PBE+rVV10L predicts that a (100)-oriented surface of HfTiN (#31) (slab thickness = 4.7 Å) (remark: doubtful: it includes the strain energy of another functional's geometry) has a γ_surf of 2.61 J/m2.
PET-OMat-S (machine-learned potential) gives a (110)-oriented surface of Zn₃SO₂ (#36) (slab thickness = 15.5 Å) a γ_surf of 0.53 J/m2.
PW91 predicts that the (10-10) surface of RuNi (R-3m) (4.5 Å film) (remark: doubtful: it includes the strain energy of another functional's geometry) has a γ_surf of 2.65 J/m2.
DFT (PBE) gives the (10-10) surface of IrTe2 (P-3m1) (3.4 Å film) a γ_surf of 0.68 J/m2.
DFT (PBEsol) predicts that a (001)-oriented surface of BaPtSi (#198) (slab thickness = 6.6 Å) has a γ_surf of 1.09 J/m2.
DFT (PBEsol) gives a (100)-oriented surface of RuCuAl₄ (#11) (slab thickness = 12.4 Å) a γ_surf of 1.60 J/m2.
r2SCAN+rVV10 predicts that the (10-10) surface of layered hexagonal AlN (P63/mmc) (14.3 Å film) (remark: doubtful: it includes the strain energy of another functional's geometry) has a γ_surf of 2.34 J/m2.
SevenNet-l3i5 (machine-learned potential) predicts that a (100)-oriented surface of CePt₂Si₂ (#129) (slab thickness = 6.3 Å) has a γ_surf of 1.22 J/m2.